Calculated properties

Calculations on tetragonal InPd5P in P4/mmm (crystal structure from r2SCAN) with HSE06 + Boltzmann transport with a constant relaxation time (remark: the same calculation in r2SCAN missed its lab check on Hall coefficients for a constant mean free path; a component's sign depends on the scattering that is assumed) yield an ordinary weak-field Hall coefficient at 295 K (negative if electron-like) (field along a) of 2.44 ×10⁻¹⁰ m³/C, an ordinary weak-field Hall coefficient at 295 K (negative if electron-like) (field along c) of 4.62 ×10⁻¹⁰ m³/C and an ordinary weak-field Hall coefficient at 295 K (negative if electron-like) (averaged over directions) of 3.16 ×10⁻¹⁰ m³/C.
Calculations on orthorhombic NiP in Pbca (r2SCAN cell and atomic positions, with b > c > a) with LAK + Boltzmann transport with a constant mean free path (remark: the same calculation in r2SCAN missed its lab check; the mean Hall coefficient's sign depends on the scattering that is assumed) yield an ordinary weak-field Hall coefficient at 295 K (negative if electron-like) (field along a) of 8.67 ×10⁻¹⁰ m³/C, an ordinary weak-field Hall coefficient at 295 K (negative if electron-like) (field along b) of 1.67 ×10⁻¹⁰ m³/C, an ordinary weak-field Hall coefficient at 295 K (negative if electron-like) (field along c) of -9.93 ×10⁻¹⁰ m³/C and an ordinary weak-field Hall coefficient at 295 K (negative if electron-like) (averaged over directions) of 0.135 ×10⁻¹⁰ m³/C.
With PBEsol + Boltzmann transport with a constant mean free path, we obtain for orthorhombic Cd2PdCa in Pnma (after r2SCAN structural relaxation, unit cell with c < a < b) (remark: the same calculation in r2SCAN missed its lab check; the mean Hall coefficient's sign depends on the scattering that is assumed) an ordinary weak-field Hall coefficient at 295 K (negative if electron-like) (field along a) of -0.068 ×10⁻¹⁰ m³/C, an ordinary weak-field Hall coefficient at 295 K (negative if electron-like) (field along b) of -1.03 ×10⁻¹⁰ m³/C, an ordinary weak-field Hall coefficient at 295 K (negative if electron-like) (field along c) of 3.91 ×10⁻¹⁰ m³/C and an ordinary weak-field Hall coefficient at 295 K (negative if electron-like) (averaged over directions) of 0.937 ×10⁻¹⁰ m³/C.
With LAK + Boltzmann transport with a constant mean free path, we obtain for cubic PtBiTe in P213 (crystal structure from r2SCAN) (remark: the same calculation in r2SCAN missed its lab check; without dispersion, so weakly bound layers or chains may lie too far apart; the mean Hall coefficient's sign depends on the scattering that is assumed) an ordinary weak-field Hall coefficient at 295 K (negative if electron-like) of 0.076 ×10⁻¹⁰ m³/C.
Calculations on hexagonal ReTiSi in P-62m (crystal structure from r2SCAN) with r2SCAN + spin-orbit coupling + Boltzmann transport with a constant mean free path (remark: the same calculation in r2SCAN missed its lab check; so anisotropic that a polycrystal's value can lie far from the mean) yield an ordinary weak-field Hall coefficient at 295 K (negative if electron-like) (field along a) of 14.2 ×10⁻¹⁰ m³/C, an ordinary weak-field Hall coefficient at 295 K (negative if electron-like) (field along c) of 21.0 ×10⁻¹⁰ m³/C and an ordinary weak-field Hall coefficient at 295 K (negative if electron-like) (averaged over directions) of 16.5 ×10⁻¹⁰ m³/C.
With HSE06 + Boltzmann transport with a constant relaxation time, we obtain for trigonal Cu3P in P-3m1 (crystal structure from r2SCAN) (remark: the same calculation in r2SCAN missed its lab check on Hall coefficients for a constant mean free path; the lattice has imaginary phonons at 295 K in one or more functionals; a component's sign depends on the scattering that is assumed) an ordinary weak-field Hall coefficient at 295 K (negative if electron-like) (field along a) of -1.30 ×10⁻¹⁰ m³/C, an ordinary weak-field Hall coefficient at 295 K (negative if electron-like) (field along c) of 1.33 ×10⁻¹⁰ m³/C and an ordinary weak-field Hall coefficient at 295 K (negative if electron-like) (averaged over directions) of -0.425 ×10⁻¹⁰ m³/C.
Calculations on hexagonal InCuY in P-62m (crystal structure from r2SCAN) with PBEsol + Boltzmann transport with a constant relaxation time (remark: the same calculation in r2SCAN missed its lab check on Hall coefficients for a constant mean free path; so anisotropic that a polycrystal's value can lie far from the mean) yield an ordinary weak-field Hall coefficient at 295 K (negative if electron-like) (field along a) of 2.31 ×10⁻¹⁰ m³/C, an ordinary weak-field Hall coefficient at 295 K (negative if electron-like) (field along c) of 20.3 ×10⁻¹⁰ m³/C and an ordinary weak-field Hall coefficient at 295 K (negative if electron-like) (averaged over directions) of 8.31 ×10⁻¹⁰ m³/C.
With r2SCAN + spin-orbit coupling + Boltzmann transport with a constant relaxation time, we obtain for hexagonal RhY2Si3 in P63/mmc (crystal structure from r2SCAN) (remark: the same calculation in r2SCAN missed its lab check on Hall coefficients for a constant mean free path) an ordinary weak-field Hall coefficient at 295 K (negative if electron-like) (field along a) of 3.11 ×10⁻¹⁰ m³/C, an ordinary weak-field Hall coefficient at 295 K (negative if electron-like) (field along c) of 29.9 ×10⁻¹⁰ m³/C and an ordinary weak-field Hall coefficient at 295 K (negative if electron-like) (averaged over directions) of 12.0 ×10⁻¹⁰ m³/C.
Calculations on Ni2ZrSn in Fm-3m with r2SCAN + Boltzmann transport with electron-phonon scattering (remark: this method missed its lab check on Hall coefficients for a constant mean free path) yield an ordinary weak-field Hall coefficient at 295 K (negative if electron-like) of 3.26 ×10⁻¹⁰ m³/C and a phonon-limited Hall mobility at 295 K of 5.8 cm²/(V s).
Calculations on hexagonal RhScGe in P-62m (crystal structure from r2SCAN) with r2SCAN + spin-orbit coupling + Boltzmann transport with a constant mean free path (remark: the same calculation in r2SCAN missed its lab check; the mean Hall coefficient's sign depends on the scattering that is assumed; so anisotropic that a polycrystal's value can lie far from the mean) yield an ordinary weak-field Hall coefficient at 295 K (negative if electron-like) (field along a) of 8.39 ×10⁻¹⁰ m³/C, an ordinary weak-field Hall coefficient at 295 K (negative if electron-like) (field along c) of -50.1 ×10⁻¹⁰ m³/C and an ordinary weak-field Hall coefficient at 295 K (negative if electron-like) (averaged over directions) of -11.1 ×10⁻¹⁰ m³/C.
With r2SCAN + Boltzmann transport with a constant relaxation time, we obtain for TaPd in P4/nmm (r2SCAN structure) (remark: this method missed its lab check on Hall coefficients for a constant mean free path; a component's sign depends on the scattering that is assumed; so anisotropic that a polycrystal's value can lie far from the mean) an ordinary weak-field Hall coefficient at 295 K (negative if electron-like) (field along a) of 1.46 ×10⁻¹⁰ m³/C, an ordinary weak-field Hall coefficient at 295 K (negative if electron-like) (field along c) of 0.015 ×10⁻¹⁰ m³/C and an ordinary weak-field Hall coefficient at 295 K (negative if electron-like) (averaged over directions) of 0.976 ×10⁻¹⁰ m³/C.
With LAK + Boltzmann transport with a constant relaxation time, we obtain for hexagonal RhLa2Si3 in P6/mmm (crystal structure from r2SCAN) (remark: the same calculation in r2SCAN missed its lab check on Hall coefficients for a constant mean free path) an ordinary weak-field Hall coefficient at 295 K (negative if electron-like) (field along a) of -1.85 ×10⁻¹⁰ m³/C, an ordinary weak-field Hall coefficient at 295 K (negative if electron-like) (field along c) of 32.2 ×10⁻¹⁰ m³/C and an ordinary weak-field Hall coefficient at 295 K (negative if electron-like) (averaged over directions) of 9.50 ×10⁻¹⁰ m³/C.
With HSE06 + Boltzmann transport with a constant relaxation time, we obtain for tetragonal Ni4Nb5P4 in I4/m (crystal structure from r2SCAN) (remark: the same calculation in r2SCAN missed its lab check on Hall coefficients for a constant mean free path; a component's sign depends on the scattering that is assumed) an ordinary weak-field Hall coefficient at 295 K (negative if electron-like) (field along a) of 1.95 ×10⁻¹⁰ m³/C, an ordinary weak-field Hall coefficient at 295 K (negative if electron-like) (field along c) of -1.72 ×10⁻¹⁰ m³/C and an ordinary weak-field Hall coefficient at 295 K (negative if electron-like) (averaged over directions) of 0.725 ×10⁻¹⁰ m³/C.
With r2SCAN + Boltzmann transport with a constant mean free path, we obtain for orthorhombic InAu5K3 in Imma (r2SCAN cell and atomic positions, with b > c > a) (remark: this method missed its lab check) an ordinary weak-field Hall coefficient at 295 K (negative if electron-like) (field along a) of -16.8 ×10⁻¹⁰ m³/C, an ordinary weak-field Hall coefficient at 295 K (negative if electron-like) (field along b) of -16.3 ×10⁻¹⁰ m³/C, an ordinary weak-field Hall coefficient at 295 K (negative if electron-like) (field along c) of -3.82 ×10⁻¹⁰ m³/C and an ordinary weak-field Hall coefficient at 295 K (negative if electron-like) (averaged over directions) of -12.3 ×10⁻¹⁰ m³/C.
With LAK + Boltzmann transport with a constant mean free path, we obtain for perovskite-type Rh3ScB (crystal structure from r2SCAN) (remark: the same calculation in r2SCAN missed its lab check) an ordinary weak-field Hall coefficient at 295 K (negative if electron-like) of 1.16 ×10⁻¹⁰ m³/C.
Calculations on Mo2CoB2 in Immm (r2SCAN structure, axes a < b < c) with HSE06 + Boltzmann transport with a constant relaxation time (remark: the same calculation in r2SCAN missed its lab check on Hall coefficients for a constant mean free path) yield an ordinary weak-field Hall coefficient at 295 K (negative if electron-like) (field along a) of 0.660 ×10⁻¹⁰ m³/C, an ordinary weak-field Hall coefficient at 295 K (negative if electron-like) (field along b) of -1.14 ×10⁻¹⁰ m³/C, an ordinary weak-field Hall coefficient at 295 K (negative if electron-like) (field along c) of 2.54 ×10⁻¹⁰ m³/C and an ordinary weak-field Hall coefficient at 295 K (negative if electron-like) (averaged over directions) of 0.689 ×10⁻¹⁰ m³/C.
With r2SCAN + spin-orbit coupling + Boltzmann transport with a constant relaxation time, we obtain for YPd5Al2 in I4/mmm (r2SCAN structure) (remark: the same calculation in r2SCAN missed its lab check on Hall coefficients for a constant mean free path; the mean Hall coefficient's sign depends on the scattering that is assumed; so anisotropic that a polycrystal's value can lie far from the mean) an ordinary weak-field Hall coefficient at 295 K (negative if electron-like) (field along a) of -5.40 ×10⁻¹⁰ m³/C, an ordinary weak-field Hall coefficient at 295 K (negative if electron-like) (field along c) of 0.841 ×10⁻¹⁰ m³/C and an ordinary weak-field Hall coefficient at 295 K (negative if electron-like) (averaged over directions) of -3.32 ×10⁻¹⁰ m³/C.
Calculations on cubic AlY in Pm-3m with r2SCAN + Boltzmann transport with electron-phonon scattering (remark: this method missed its lab check on Hall coefficients for a constant mean free path; the phonons aren't converged) yield an ordinary weak-field Hall coefficient at 295 K (negative if electron-like) of -3.72 ×10⁻¹⁰ m³/C and a phonon-limited Hall mobility at 295 K of 17 cm²/(V s).
Calculations on orthorhombic Cu4Hf3Si4 in Immm (r2SCAN-optimized geometry with lattice parameters a < b < c) with HSE06 + Boltzmann transport with a constant mean free path (remark: the same calculation in r2SCAN missed its lab check) yield an ordinary weak-field Hall coefficient at 295 K (negative if electron-like) (field along a) of -1.06 ×10⁻¹⁰ m³/C, an ordinary weak-field Hall coefficient at 295 K (negative if electron-like) (field along b) of 2.40 ×10⁻¹⁰ m³/C, an ordinary weak-field Hall coefficient at 295 K (negative if electron-like) (field along c) of 6.00 ×10⁻¹⁰ m³/C and an ordinary weak-field Hall coefficient at 295 K (negative if electron-like) (averaged over directions) of 2.44 ×10⁻¹⁰ m³/C.
Calculations on Ni3Sn-type La3Al in P63/mmc (r2SCAN structure) with r2SCAN + spin-orbit coupling + Boltzmann transport with a constant relaxation time (remark: the same calculation in r2SCAN missed its lab check on Hall coefficients for a constant mean free path; a component's sign depends on the scattering that is assumed) yield an ordinary weak-field Hall coefficient at 295 K (negative if electron-like) (field along a) of 0.003 ×10⁻¹⁰ m³/C, an ordinary weak-field Hall coefficient at 295 K (negative if electron-like) (field along c) of -3.14 ×10⁻¹⁰ m³/C and an ordinary weak-field Hall coefficient at 295 K (negative if electron-like) (averaged over directions) of -1.05 ×10⁻¹⁰ m³/C.
With LAK + Boltzmann transport with a constant mean free path, we obtain for rocksalt LaSe (crystal structure from r2SCAN) (remark: the same calculation in r2SCAN missed its lab check; without dispersion, so weakly bound layers or chains may lie too far apart) an ordinary weak-field Hall coefficient at 295 K (negative if electron-like) of -2.77 ×10⁻¹⁰ m³/C.
With r2SCAN + Boltzmann transport with a constant relaxation time, we obtain for tetragonal Rh3P2 in P-4m2 (crystal structure from r2SCAN) (remark: this method missed its lab check on Hall coefficients for a constant mean free path; the lattice has imaginary phonons at 295 K in one or more functionals) an ordinary weak-field Hall coefficient at 295 K (negative if electron-like) (field along a) of 0.608 ×10⁻¹⁰ m³/C, an ordinary weak-field Hall coefficient at 295 K (negative if electron-like) (field along c) of -1.00 ×10⁻¹⁰ m³/C and an ordinary weak-field Hall coefficient at 295 K (negative if electron-like) (averaged over directions) of 0.070 ×10⁻¹⁰ m³/C.
Calculations on orthorhombic PdSr2 in Pnma (r2SCAN-optimized geometry with lattice parameters b < a < c) with r2SCAN + Boltzmann transport with a constant relaxation time (remark: this method missed its lab check on Hall coefficients for a constant mean free path) yield an ordinary weak-field Hall coefficient at 295 K (negative if electron-like) (field along a) of -4.45 ×10⁻¹⁰ m³/C, an ordinary weak-field Hall coefficient at 295 K (negative if electron-like) (field along b) of -5.26 ×10⁻¹⁰ m³/C, an ordinary weak-field Hall coefficient at 295 K (negative if electron-like) (field along c) of -14.8 ×10⁻¹⁰ m³/C and an ordinary weak-field Hall coefficient at 295 K (negative if electron-like) (averaged over directions) of -8.17 ×10⁻¹⁰ m³/C.
With r2SCAN + spin-orbit coupling + Boltzmann transport with a constant relaxation time, we obtain for tetragonal IrLaGe3 in I4mm (crystal structure from r2SCAN) (remark: the same calculation in r2SCAN missed its lab check on Hall coefficients for a constant mean free path) an ordinary weak-field Hall coefficient at 295 K (negative if electron-like) (field along a) of 1.73 ×10⁻¹⁰ m³/C, an ordinary weak-field Hall coefficient at 295 K (negative if electron-like) (field along c) of 3.44 ×10⁻¹⁰ m³/C and an ordinary weak-field Hall coefficient at 295 K (negative if electron-like) (averaged over directions) of 2.30 ×10⁻¹⁰ m³/C.